Simulation summary

B substituting for Si at the metastable form of the coincidence interface of C54 TiSi2(001) with N-terminated TiN(111), replacing Si at a distance of 0.7 Å from the interface plane, one solute per 1.38 nm², 7:19 surface-cell ratio, relative rotation 4.2°, TiN under -3.1% and -3.6% strain, lattice constants a < b < c
functional: r2SCAN
remark: not checked against measurements; an idealized interface, with no sites tried inside the TiN; the clean interface may be only metastable; the solute relaxes over 1 Å off that site
solute binding energy relative to a substitutional site in bulk TiSi2, negative if bound: -1.59 eV

amorphous oxide with a metal composition of In:Ga:Zn = 5:1:6, metal with a share of the trapped electrons at an O vacancy (charge 0)
functional: HSE06 on r2SCAN geometries
remark: such values missed their lab check; a learned potential made the glass; some sites may ionize in a larger cell; some sites include a lasting rearrangement of the glass
absolute ⁶⁷Zn C_Q (mean of 9 sites where that metal is Zn): 15.8 MHz
unsigned ⁶⁷Zn QCC (C_Q), min. over 9 Zn sites: 6.5 MHz
9-site maximum of the magnitude of C_Q = eQV_zz/h for Zn-67 where the atom in question is Zn: 20.6 MHz
1σ width of the distribution of zinc-67 quadrupolar coupling (C_Q) magnitudes over 9 Zn sites: 5.3 MHz
absolute ⁷¹Ga C_Q (mean of 7 sites where that metal is Ga): 14.8 MHz
magnitude of the weakest ⁷¹Ga NMR quadrupolar coupling C_Q among 7 such Ga sites: 10.4 MHz

clean monoclinic HfO2(-111) surface, N atom (in C6H18N3Sn; bonded to 2 C and Sn) of the adsorbed product of the step Sn(NMe2)4 → Sn(NMe2)3* + NMe2*, adsorption density 0.76 nm⁻²
functional: PBEsol ΔSCF on r2SCAN+rVV10 geometries
remark: its lab check passed, but had no case like this; the product may have lower forms
N 1s core ionization energy (relative to the vacuum level of the surface with no adsorbate, calibrated using one experimental peak): 403.57 eV

amorphous In-Ga oxide (In:Ga = 2:1), O atom (bonded to 2 In and 1 Ga; 3.58 Å from the defect) at an O vacancy (charge 0; the missing O was bonded to 3 In and 1 Ga; nearest metals In at 2.0 Å, In at 2.1 Å, In at 2.1 Å, Ga at 2.3 Å and Ga at 4.0 Å)
functional: LAK on r2SCAN geometries
remark: such values missed their lab check; a learned potential made the glass; it may ionize in a larger cell
nuclear quadrupole coupling constant C_Q of ¹⁷O: 4.42 MHz

3C-gallium phosphide, vacancy on the P sublattice (V_P), overall spin moment 0 μB when the defect charge is -1, 1 μB when it is -2
functional: HISS
remark: one charge is never the lowest (negative U); such values missed their lab check
PL band width W(0 K) for hole capture by the -2 state: 0.18 eV

amorphous In-Ga oxide (In:Ga = 3:1), Ga atom (bonded to 5 O at 1.95 to 2.04 Å), defect-free, quenched sample 5
functional: LAK on r2SCAN geometries
remark: such values missed their lab check; a learned potential made the glass
NQCC C_Q for Ga-71: 15.8 MHz

amorphous oxide with a metal composition of In:Ga:Zn = 1:3:6, O atom (bonded to 2 Ga and 1 Zn at 1.83 to 2.36 Å), defect-free, melt-quenched sample 5
functional: r2SCAN with semicore states
remark: such values missed their lab check; a learned potential made the glass
nuclear quadrupole coupling constant C_Q of ¹⁷O: 6.26 MHz

α-cristobalite SiO2(101) with a single-silanol density of 4.9 nm⁻², reaction O-Si(SiCl3)(OH)2* + H2O → O-Si(OH)3* + SiHCl3 (co-reactant's ligand exchange; following O-H* + Si2Cl6 → O-Si(SiCl3)Cl2* + HCl and then O-Si(SiCl3)Cl2* + H2O → O-Si(SiCl3)Cl(OH)* + HCl and then O-Si(SiCl3)Cl(OH)* + H2O → O-Si(SiCl3)(OH)2* + HCl; the grafted Si is bonded to one O of the surface; SiCl3 = trichlorosilyl), in-plane supercell area of 1.63 nm²
functional: r2SCAN+rVV10
remark: not checked against measurements
adsorption energy prior to reaction (negative values indicate binding): -0.78 eV
reaction energy from separated reactants to separated products: -1.01 eV
energy of the separated products relative to the separated reactants for the best site identified: -1.23 eV
energy of the adsorbed products relative to the separated reactants, prior to desorption: -1.57 eV
energy change on desorption of the product molecule (adsorbed → gas): 0.56 eV